defect complex of an oxygen vacancy and an added fluorine atom near the a-SiO2/a-InGaZnO4 heterointerface (at a depth of 0.3 Å in amorphous SiO2 from interface 1) was studied in HSE06 hybrid DFT (remark: one site in one model; a nearby site is lower; a lower state of another sort isn't counted; not checked against measurements), where its reaction energy for defect passivation using F2 molecules as source or sink of atoms, Fermi level at the middle of the amorphous InGaZnO4 band gap (exothermic negative) equals -4.06 eV and its defect passivation energy using HF precursor, 1/2 H2 released, mid-gap Fermi level of amorphous InGaZnO4 (negative = energy released) equals -1.15 eV.